Simulation summary

O-terminated TiN(111) (a full O layer at the next N sites) with H on 1/3 of the O atoms, band of the symmetric Ti-O stretch of O bonded to three Ti (the lower in wavenumber of 2 such; 7 modes per cell), slab model with a cell area of 0.9 nm² | GGA-PBEsol (remark: an idealized termination) | bond length averaged over the stretching bonds 1.970 Å
gaseous GaMe(OH2), name: aqua(methyl)gallium | binary-encounter-Bethe (BEB) theory on G0W0 levels//ωB97X-D3(BJ) (remark: not checked against measurements) | electron energy at the ionization cross section maximum 72 eV
the gas-phase ligand exchange IrH2F4 + SiH4 → IrH3F3 + SiH3F | CCSD(T)//ωB97X-D3(BJ) (remark: not checked against measurements; a species has a lower, rearranged form; strong spin-orbit coupling is left out; a species is a high-lying quartet, not what would really form) | enthalpy of reaction at 298 K -55.4 kJ mol⁻¹
Cl–Si(100)(2×1) with one Si–Cl bond per dimer atom, Ta atom (in F5Ta; bonded to 5 F, and to Cl of the surface) of reacted TaF5 (turned into ClF5Ta (with Cl from the slab, on Si)), 0.85 nm⁻² coverage | r2SCAN on r2SCAN+rVV10 geometries (remark: other products may be lower; less sure, as electrons probably drifted into a level that the hole pulls down) | atoms-in-molecules (AIM) charge on Ta with the core vacancy present and its charge counted 2.92 e | Bader electrons gained by the adsorbate upon core-hole creation (overestimates the charge transfer) 0.50
reaction Ni(CH2CHCH2)(Cp)* → Ni(Cp)* + CH2CHCH2* on Ni/Si-terminated NiSi(111) precovered with 5.2 Cl per nm², periodic surface cell of 1.16 square nanometres | harmonic transition-state theory on rev-vdW-DF2 (remark: this method missed its lab check on clean surfaces' barriers; the layer rearranges into a higher form than its reference, and a lower one may exist; the search may have missed a lower arrangement of the layer; may be too fast, as any rise to the separated fragments isn't counted) | log10 of the forward rate constant in s⁻¹ at 200 °C 1.9 | log10 of the forward rate constant in s⁻¹ at 300 °C 3.6 | log10 of the forward rate constant in s⁻¹ at 400 °C 4.8 | log10 of the reactive sticking probability at 300 °C, assuming no blocking by the layer -7.8
gas-phase dissociation LaCl2(NEt2)⁺ → LaCl(NEt2)⁺ (rearranged) + Cl | ωB97M-V//ωB97X-D3(BJ) (remark: not checked against measurements) | D(0 K) 2.98 eV
the reaction SiF3* → SiF2* + F* on Mo/Si-terminated tetragonal MoSi2(110) | rev-vdW-DF2 (remark: this method missed its lab check) | activation energy (E_a) relative to the adsorbed reactant state 0.70 eV
amorphous indium-zinc oxide (1:3 In:Zn), In atom (bonded to 5 O; 3.26 Å from the defect) at an O vacancy (charge +2; the missing O was bonded to 1 In and 3 Zn; nearest metals Zn at 2.1 Å, Zn at 2.1 Å, In at 2.5 Å, Zn at 2.8 Å and In at 3.3 Å) | r²SCAN (remark: such values missed their lab check, which had only other elements; a learned potential made the glass) | ¹¹⁵In quadrupolar coupling constant C_Q -89 MHz | quadrupole asymmetry parameter η 0.65
oxidation of the Si–Ge bond in the SiGe cluster model SiH2(GeH3)-GeH3 by HO2⁻ in water, stepwise oxidation mechanism, +1 explicit H2O, 1 M etchant | LC-ωPBE-D3(BJ)/SMD//B3LYP-D4 (remark: this method missed its lab check; the change with temperature is unreliable; with so few waters the barrier may be far off; ωB97M-V's barriers for Ge and SiGe are far above those from measured etch rates) | base-10 logarithm of the per-bond Eyring rate in s⁻¹ at 80 °C and an etchant concentration of 1 mol L⁻¹ 2.3
the reaction Rh(hfac)(CO)2* + O* → Rh(hfac)(CO)* + CO2* on Rh(111) precovered with 7.6 O per nm², 1.57 nm² cell, hfac: hexafluoroacetylacetonate | rev-vdW-DF2 (remark: this method missed its lab check on clean surfaces' barriers; the layer rearranges into a higher form than its reference, and a lower one may exist; the layer has a lower arrangement that the search missed; the search may have missed a lower arrangement of the layer; the barrier may be too low, as DFT didn't follow the whole path; DFT didn't follow the whole path) | activation energy E_a (reference: reactants adsorbed separately) 1.30 eV
intermediate of the gas-phase silylation Pt(acac)2 + SiH2Cl2 → Pt(SiHCl2)(acac) + Hacac, singlet, whose only reacting bonds are the old Pt-O and the new Pt-Si; Hacac: acetylacetone (enol), acac: acetylacetonate | ωB97X-D3(BJ) | entropy with respect to the infinitely separated reactants (298 K, 1 bar) -160.3 J/(mol K) | length of the additional Pt-H bond between the two reactants 1.54 Å | Mayer bond order (MBO) of the additional Pt–H bond linking the reactants 0.87 | Hirshfeld charge of the first reactant fragment 0.14 e
C diffusion into the Co/Si-terminated CoSi(100) surface, 1.3 C nm⁻², initial state: lowest-energy site ≤ 2.15 Å deep, final state: lowest-energy site 2.15–4.3 Å deep | BEEF-vdW on rescaled rev-vdW-DF2 geometries (remark: not checked against measurements; not the effective barrier, as the route passes a lower minimum that would trap the atom) | saddle-point energy relative to the initial site, ZPE not included 1.66 eV
gaseous GaF3(thf), name: trifluoro(tetrahydrofuran)gallium | G0W0@ωB97X-D3(BJ)//ωB97X-D3(BJ) (remark: not checked against measurements) | electron binding energy of occupied level 8, numbered downward from the highest with degenerate levels taken together 15.6 eV | electron binding energy of occupied level 9, numbered downward from the highest with degenerate levels taken together 16.3 eV | electron binding energy of occupied level 10, numbered downward from the highest with degenerate levels taken together 16.4 eV | electron binding energy of occupied level 11, numbered downward from the highest with degenerate levels taken together 16.8 eV | electron binding energy of occupied level 12, numbered downward from the highest with degenerate levels taken together 18.4 eV | electron binding energy of occupied level 13, numbered downward from the highest with degenerate levels taken together 18.9 eV
dimolybdenum carbide (space group Pbcn), F_i defect, in 1 bar HF + 1 bar H2, provided no compound precipitates | RPBE on rescaled r2SCAN geometries (remark: not checked against measurements) | common logarithm of the equilibrium F-to-host atom ratio in solid solution at 100 °C -55.3 | common logarithm of the equilibrium F-to-host atom ratio in solid solution at 400 °C -32.6 | common logarithm of the equilibrium F-to-host atom ratio in solid solution at 800 °C -22.0
B-niobia (space group C2/c), Pb_Nb defect | r²SCAN | minimum Pb–O interatomic distance in charge state +1 2.09 Å | off-centre displacement of the Pb atom at charge +1 0.11 Å | minimum Pb–O interatomic distance in charge state -1 2.05 Å | off-centre displacement of the Pb atom at charge -1 0.05 Å | minimum Pb–O interatomic distance in charge state -3 2.28 Å | off-centre displacement of the Pb atom at charge -3 0.41 Å
monoclinic ZrO2 (space group P21/c), In on Zr's site, charge 0, spin 1/2, about C1 symmetry, nucleus: O with 2 Zr at 2.09 to 2.13 Å and 1 O at 2.33 Å, with the most spin | DD-PBE0 on HSE06 geometries (remark: a lower, rearranged state exists) | ¹⁷O A_iso -42.4 MHz | axial component of the ¹⁷O hyperfine tensor, (A∥ − A_iso)/2 -98.0 MHz | ¹⁷O NQCC -11.7 MHz | spin-up minus spin-down electron count in the atom's Voronoi cell 0.634 electrons
elementary step AlHF* + * → AlF* + H* on Ni2Al3(10-11) with Al termination | harmonic transition-state theory on RPBE//rev-vdW-DF2 | log10 of the forward rate constant in s⁻¹ at 200 °C 8.9 | log10 of the forward rate constant in s⁻¹ at 300 °C 9.6 | log10 of the forward rate constant in s⁻¹ at 400 °C 10.1 | log₁₀(k_−1/s⁻¹), reverse step, per site with θ = 1 for each reacting adsorbate, T = 300 °C 7.0
amorphous Si52N56H16 (a model of Si-rich SiN:H at 13 at.% H concentration), reaction Si-N + HCl → Si-Cl + H-N of one molecule with one Si-N bond, one representative bond, length 1.75 Å, reacting Si center with 1 H and 3 N neighbors, departing N with 3 Si at 108° and 133° relative to the bond | r2SCAN+rVV10 (remark: this method missed its lab check on reaction energies; the glass is a bond-switching model) | Δ_rG at 25 °C and gas partial pressures of 1 bar each 0.71 eV | Δ_rG at 400 °C and gas partial pressures of 1 bar each 1.29 eV | Δ_rG at 900 °C and gas partial pressures of 1 bar each 2.05 eV
alpha-gallium(III) nitride, As_N-Li_Ga associate, charge 0, atom: As with 3 Ga at 2.34 to 2.35 Å, 1 Li at 2.39 Å and 3 N at 2.82 to 2.89 Å, part of the defect | PBEsol ΔSCF on r2SCAN geometries (remark: such values missed their lab check; HSE06 may give another structure; less sure, as charge may have moved towards the hole) | As 3d core-level binding energy shift relative to substitutional As on the Ga site in charge state +2 -4.05 eV
6-atom Mn cluster on θ-TaN(0001) terminated by one monolayer of NH in the next N positions | GGA-PBEsol (remark: an idealized termination; the same calculation in r2SCAN+rVV10 missed its lab check; reactions weren't searched for, so a lower one may exist) | energy of the surface-bond-breaking configuration relative to the lowest-energy intact configuration -5.71 eV
V_Si near the SiO2/Si(111) interface, d = 4.0 Å into Si from interface 1, 4 bonded Si neighbours | HSE (remark: one site in one model; a nearby site is lower; a lower state of another sort isn't counted; this method missed its lab check) | U_eff = E(q+1) + E(q−1) − 2E(q) at q = +1 0.16 eV | U_eff = E(q+1) + E(q−1) − 2E(q) at q = 0 0.99 eV | U_eff = E(q+1) + E(q−1) − 2E(q) at q = -1 0.31 eV
reaction HfCl4* + SiH3* → HfCl3* + SiH3Cl* on HfSi(210) with Si termination (axis convention b < c < a) | harmonic transition-state theory on rev-vdW-DF2 (remark: this method missed its lab check on barriers) | log10 of the forward rate constant in s⁻¹ at 200 °C, per site at unit coverages 3.3 | log10 of the forward rate constant in s⁻¹ at 300 °C, per site at unit coverages 5.0 | log10 of the forward rate constant in s⁻¹ at 400 °C, per site at unit coverages 6.2 | log₁₀(k_−1/s⁻¹), reverse step, per site with θ = 1 for each reacting adsorbate, T = 300 °C 8.9
initially bare 4H-SiC(11-20), after adsorbing 18.6 F per nm², reaction HF(g) → F(surface) + 1/2 H2(g), 1.07 nm² cell | r2SCAN+rVV10 (remark: this method missed its lab check on metals; a rebuilt layer, which a real surface needn't reach) | mean differential reaction energy over the range from zero to this coverage -1.44 eV
P21/c monoclinic HfO2 with cation-site La (3.12%) and anion-site H (1.56%), fully relaxed, single Hf31LaO63H SQS | r2SCAN+rVV10 (remark: not checked against measurements) | K_VRH 184 GPa | Hill-averaged shear modulus 99 GPa